crystal & symmetry & functional & shear modulus [GPa] & Young's modulus [GPa] & Poisson ratio & density [g/cm³] & hydrostatic bulk modulus [GPa] & universal anisotropy index \\
\hline
C6H7NO3 & P21/m & r2SCAN+rVV10 & 7.4 & 19.1 & 0.29 & 1.55 & 14.3 & 4.2 \\
AgMgP$_2$O$_7$ & C2 & r²SCAN & 55.4 & 143 & 0.29 & 4.05 & 108 & 0.80 \\
Y$_6$PTe$_3$S$_2$ & C2/m & r2SCAN+rVV10 & 48.6 & 121 & 0.25 & 5.58 & 79.8 & 1.0 \\
Mn$_2$RhO$_6$ & P-31m & r2SCAN+U+rVV10 & 36.5 & 94.2 & 0.29 & 5.31 & 44.8 & 8.5 \\